[HSE] monoclinic HfO2 (P21/c), Nb on Hf's site next to a vacancy of O, charge -2, spin 1/2, on the O site with 4 Hf at a mean 2.20 Å, about C1 symmetry, nucleus: Nb with 6 O at 2.08 to 2.36 Å, part of the defect and with the most spin (remark: not checked against measurements): ⁹³Nb quadrupole coupling constant e²Qq/h = -31.3 MHz, electric field gradient asymmetry parameter = 0.76